First-principles data

Hf4Ni4Si7 (No. 139) by DFT (r2SCAN) -> imaginary part of the interband dielectric function at 0.5 eV 58, imaginary part of the interband dielectric function at 0.75 eV 43, imaginary part of the interband dielectric function at 1 eV 34, imaginary part of the interband dielectric function at 1.25 eV 25, imaginary part of the interband dielectric function at 1.5 eV 23, imaginary part of the interband dielectric function at 2 eV 18
RbBrF2 (No. 194) by hybrid DFT (HSE06) -> computed band gap 4.60 eV
Ba2LaAg3O6 (No. 123) by DFT (r2SCAN) -> mean Bader charge on silver atoms 0.68 e, mean Bader charge on barium atoms 1.57 e, mean Bader charge on lanthanum atoms 2.13 e, mean Bader charge on oxygen atoms -1.22 e
YOs2Si2 (No. 139) by DFT (r2SCAN) -> R(450 nm) 37 %, R(550 nm) 37 %, R(633 nm) 41 %, R(650 nm) 43 %